Simulation summary

* clean (110) surface of tungsten in comparison with amorphous SiO2 bearing 4.1 OH per square nanometer, initial uptake of methoxo(methyl)bis(methylcyclopentadienyl)hafnium after the inhibitor (dimethylamino)trimethylsilane (100 Pa; a layer with a one-molecule gap in each cell wherever it stays), precursor pressure of 10 Pa: transition-state theory on optB88-vdW//r2SCAN+rVV10 (no better than guessing on published processes) (remark: r2SCAN+rVV10 missed its lab check on sticking probabilities; first steps on ideal surfaces, not a film's selectivity; one patch of a glass that a learned potential made; the limits are for a further step that takes 1 s or no time; the reference surface relaxed to a lower form; the slab has a lower form; this approach missed its lab check on selectivity; uptake on SiO2 may be too high; uptake on W(110) is rough) lower limit of log10 of the uptake rate on W(110) over that on SiO2 (150 °C) 4.0, lower limit of log10 of the uptake rate on W(110) over that on SiO2 (250 °C) 0.0, upper limit of log10 of the uptake rate on W(110) over that on SiO2 (150 °C) 5.1, upper limit of log10 of the uptake rate on W(110) over that on SiO2 (250 °C) 4.9